hybrid DFT (HSE06) run on Ba5SrO6 [C2/m] finished: hole effective mass (harmonic mean over directions) = 0.980 m_0
hybrid DFT (HSE06) run on Ti5MnIr6 [Immm], neutral Mn-on-Ir antisite (13-fold site), 24-atom cell finished: density of states within about 0.4 eV of the Fermi energy = 0.342 states/eV per atom, spin polarization ratio near the Fermi energy = -0.72 %, net μ_spin per cell = 6.298 Bohr magnetons, maximum atom-resolved spin moment = 4.031 Bohr magnetons
HSE12s run on tetragonal Ca2Ir2GeSi [P4mm, #99], neutral H interstitial defect, supercell size: 24 atoms finished: density of states within about 0.4 eV of the Fermi energy = 0.352 states/eV per atom
SevenNet-l3i5 (machine-learned potential) run on rhombohedral ordered In0.75Ga0.25As [R3m, #160], neutral F interstitial defect, 48-atom supercell, referenced to the pure elements finished: defect formation energy = -2.6 eV